First-principles data

Calculations on the (100) surface of BiMgGaS4 (P4/nnc) with r2SCAN+rVV10 yield a surface energy of 0.36 J/m2.

Calculations on the (201) surface of PdGeTe (P213) with r2SCAN+rVV10 yield a surface energy of 0.90 J/m2.

With DFT (r2SCAN), we obtain for the (111) facet of La2LuYTi4O10S4 (No. 38) a surface energy of 0.99 J/m2.

With r2SCAN+rVV10, we obtain for the (11-20) facet of CsGe7P15 (No. 160) (remark: may be polar) a surface energy of 0.81 J/m2.

With DFT (r2SCAN), we obtain for the (110) facet of LuHf3Pt4Sn4 (No. 215) a surface energy of 1.74 J/m2.

With r2SCAN+rVV10, we obtain for the (120) surface of HgCd3Se4 (Pmn21) a surface energy of 0.37 J/m2.

Calculations on the (10-10) facet of TiReC2 (No. 194) with DFT (r2SCAN) yield a surface energy of 2.11 J/m2.

With DFT (r2SCAN), we obtain for the (010) facet of columbite-type tin dioxide a surface energy of 1.64 J/m2.

With r2SCAN+rVV10, we obtain for the (011) facet of Mn2TeS (No. 31) a surface energy of 0.50 J/m2.

Calculations on the (110) surface of Ba4ScNb3O12 (Im-3m) with DFT (r2SCAN) yield a surface energy of 1.35 J/m2.

Calculations on the (100) facet of LuIrSi3 (No. 107) with DFT (r2SCAN) yield a surface energy of 1.29 J/m2.

Calculations on the (0001) facet of rhombohedral CaC6 with DFT (r2SCAN) yield a surface energy of 0.42 J/m2.